We ran LAK on r²SCAN geometries on a Zn atom (bonded to 5 O at 2.01 to 2.28 Å) in non-crystalline In–Ga–Zn oxide with [In]:[Ga]:[Zn] = 1:1:2 (defect-free quenched configuration #8) (remark: such values missed their lab check; a learned potential made the glass) and found that its ⁶⁷Zn C_Q is 8.4 MHz.
We ran HSE06 on r²SCAN geometries on a Zn atom (bonded to 4 O; 3.19 Å from the defect) at an O vacancy (charge 0; the missing O was bonded to 1 In, 1 Ga and 1 Zn; nearest metals In at 2.3 Å, Zn at 2.3 Å, Ga at 2.6 Å, Ga at 2.6 Å and Zn at 3.2 Å) in non-crystalline In–Ga–Zn oxide with [In]:[Ga]:[Zn] = 1:4:1 (remark: such values missed their lab check; a learned potential made the glass; it may ionize in a larger cell; includes a lasting rearrangement of the glass) and found that its ⁶⁷Zn C_Q is -18.7 MHz.
We ran r²SCAN on a Zn atom (bonded to 3 O and 1 H; to 4 O without the defect; 2.09 Å from the defect) at an O vacancy holding one H (charge +1; as H on metal; the missing O was bonded to 4 Zn; nearest metals Zn at 1.9 Å, Zn at 2.0 Å, Zn at 2.1 Å, Zn at 2.1 Å and Zn at 3.5 Å) in amorphous ternary oxide containing indium and zinc in a mole ratio of 1 to 5 (remark: such values missed their lab check; a learned potential made the glass; the sign means little, as η is near 1) and found that its ⁶⁷Zn C_Q is -43.3 MHz and its asymmetry parameter η of the electric field gradient tensor is 0.94.
We ran LAK on r²SCAN geometries on a Zn atom (bonded to 4 O; 3.41 Å from the defect) at an O vacancy holding one H (charge +1; as H on metal; the missing O was bonded to 4 In; nearest metals In at 2.0 Å, In at 2.4 Å, In at 2.4 Å, In at 2.9 Å and In at 3.4 Å) in amorphous ternary oxide containing indium and zinc in a mole ratio of 5 to 1 (remark: such values missed their lab check; a learned potential made the glass) and found that its ⁶⁷Zn C_Q is 15.4 MHz.